Computed values

| formula | space group | system | method | remark | result |
|---|---|---|---|---|---|
| amorphous phase of In-Ga-Zn-O with 4:1:1 cation stoichiometry | - | O atom (bonded to 1 In, 1 Ga and 2 Zn; 2.76 Å from the defect) at an O vacancy holding one H (charge -1; as H on metal; the missing O was bonded to 2 In, 1 Ga and 1 Zn; nearest metals In at 1.7 Å, Ga at 1.8 Å, Zn at 2.3 Å, In at 2.5 Å and Zn at 3.8 Å) | DFT-r2SCAN | such values missed their lab check; a learned potential made the glass; metals trap two of the electrons, and in HSE06 such forms are almost never as stable as charge +1 | C_Q (e²qQ/h) of ¹⁷O 3.22 MHz; asymmetry parameter of the nuclear quadrupole interaction 0.89 |
| N(CH3)2-precovered (3.5 nm⁻²), Si-terminated NiSi2(111) with adsorbed NiCl2 | - | 1.15 nm² surface supercell | r2SCAN+rVV10//rev-vdW-DF2 | the same calculation in rev-vdW-DF2 missed its lab check on clean surfaces; it may split as it lands | adsorption energy E_ads (negative = bound) -2.36 eV; adsorption energy relative to that on the clean surface (positive = destabilized) 0.40 eV |
| cubic tantalum nitride (TaN) | Fm-3m, no. 225 | suspended (111)-oriented film, 1.14 nm in thickness,, 9 atomic planes, both outermost planes Ta, [1-21] transport at 300 K | DFT-r2SCAN | not checked against measurements | ballistic electrical conductance per unit transverse length 14.3 G₀/nm; ballistic conductance per unit cross-sectional area 0.971 ×10¹⁵ S/m²; bulk-normalized ballistic conductance per area 0.587; conductivity ratio σ/σ_bulk assuming equal, constant relaxation times 0.356 |
| (2×2) phase of fcc-site O on Ir(111) at 1/4 ML coverage | - | surface Ir atom (bonded to 9 Ir, and to N of the adsorbate; 1.1 Å below the adsorbate-free surface's top heavy atom) beside reacted SiH3(NEt2) (split into C4H11NSi (on Ir and O), OH (with O from the slab, with no bond to the surface) and H (on Ir)), at a coverage of 0.98/nm² | r2SCAN+rVV10 | other products may be lower | d_min(Ir–Ir) 2.68 Å; longest Ir–Ir bond 2.77 Å; distance from surface Ir to the bonded N atom of the adsorbate 2.24 Å |